Simulation summary

HfTiS4 [Cmmm] by PW91 → calculated electronic band gap 0.00 eV
Ag3Li [P6_3/mmc] by RPBE → mean density of states in a window of roughly ±0.4 eV centred on E_F 0.291 states/eV per atom
Hg2Zn2Se2TeS [P3m1], 1 + 1 superlattice by PBEsol → bulk modulus K 54 GPa
Mg3Sn3S4Se2 [P2/m], 1 + 1 superlattice by PBE → mean density of states in a window of roughly ±0.4 eV centred on E_F 0.076 states/eV per atom
InTe, sheet, two layers, parallel, Te over Te by r²SCAN+rVV10 → IP 5.44 eV
gallium(II) selenide (GaSe), isolated sheet, untwisted bilayer, Se facing a hollow of the other layer by r²SCAN+D3(BJ) → IP 5.72 eV
HfZrN2 [C2/m] by PBE → mean density of states in a window of roughly ±0.4 eV centred on E_F 0.307 states/eV per atom
PtNiCo2Ge2Si2 [Pmm2], m/n superlattice, m = 1, n = 1 by PBEsol → ρ_calc 9.413 g/cm3, mean nearest-neighbor separation 2.366 Å, lattice parameter a 3.115 Å, lattice constant b 3.320 Å, cell length c 9.778 Å, average bond length from Ni to its 6 closest atoms 2.385 Å
TaS2, sheet, two layers, turned 180°, S over Ta by optB86b-vdW → mean density of states in a window of roughly ±0.2 eV centred on E_F 0.753 states/eV per atom
HfSe2, sheet by LDA → IP 6.67 eV
WMoS4 [P-6m2] by MACE-MPA-0+D3(BJ) (machine-learned potential) → volume per atom 17.9 A^3/atom
HgZnMn6CN [P4mm], m/n superlattice, m = 1, n = 1 by PBE → mean density of states in a window of roughly ±0.4 eV centred on E_F 0.726 states/eV per atom, spin polarization near the Fermi level -11.36 %
Pt3Co3Mo2 [P-4m2] by PBE (remark: doubtful) → mean density of states in a window of roughly ±0.4 eV centred on E_F 1.218 states/eV per atom
SnHfO4 [P2_1/c] by r2SCAN → lattice parameter a 5.777 Å, lattice constant b 4.790 Å, cell length c 5.762 Å, ρ_calc 8.128 g/cm3, mean nearest-neighbor separation 2.064 Å, lattice parameter β (conventional cell) 112.2 degrees
Ni2Pd2Pt2CoFe [Pmmm], m/n superlattice, m = 2, n = 2 by EAM (force field) → volume per atom 12.9 A^3/atom
tin(IV) sulfide (SnS2), isolated sheet, bilayer, 180° twist, S above subsurface S by PET-OMAD-S+D3(BJ) (machine-learned potential) → binding energy per unit area between the two layers 0.465 J/m2
Bi2Pt2LuDy [P-4m2], m/n superlattice, m = 1, n = 1 by SevenNet-l3i5 (machine-learned potential) → bulk modulus K 88 GPa
WSSe, isolated sheet, two monolayers stacked with a 180° twist, sulfur above selenium by PBE+D3(BJ) (remark: doubtful) → EA 3.26 eV
manganese disulphide (MnS2), isolated sheet, bilayer, parallel stacking, S over S by r2SCAN → IP 5.76 eV
bismuth trisulfide (Bi2S3), isolated sheet, two monolayers in the same orientation, sulfur above bismuth by HSE06+D3(BJ) → calculated electronic band gap 1.42 eV
hafnium orthosilicate (HfSiO4) [P2_1/c] by PBE → direction-averaged hole mass m_h (harmonic mean) 2.177 mₑ
SnInAu3Ag3 [P-6m2], m/n superlattice, m = 1, n = 1 by r²SCAN+D3(BJ) (remark: doubtful: the average over energy may be far from the value at the Fermi level itself, and can even change the other way) → mean density of states in a window of roughly ±0.4 eV centred on E_F 0.281 states/eV per atom
MoZnSrBaO6 [R-3m], m/n superlattice, m = 2, n = 2 by PBEsol → conduction-band effective mass 1.47 mₑ
AlMnIn2O6 [P-3m1], m/n superlattice, m = 2, n = 2 by PBEsol → E_form -1.97 eV atom⁻¹